According to r2SCAN, CuPt₂Li [R3m] has a formation energy from the elements of -0.39 eV per atom. According to r2SCAN, AlNbTi [P6₃/mmc] has a formation energy from the elements of -0.38 eV per atom. According to r2SCAN, AgKBr₂ [R-3m] has a formation energy from the elements of -1.18 eV per atom. According to r2SCAN+rVV10, ScSiH [Cmcm] has a formation energy from the elements of -0.67 eV per atom. According to HSE06, Pb₂K₂O₃ [R32] has a formation energy from the elements of -1.20 eV per atom. At the r2SCAN level, YLaO₂Te [Cmcm] shows a formation energy from the elements of -3.27 eV per atom. According to PBEsol, ScTa3C4 [Pm-3m] has a formation energy from the elements of -0.75 eV per atom. At the r2SCAN+rVV10 level, GaYS₂ [R-3m] shows a formation energy from the elements of -1.53 eV per atom.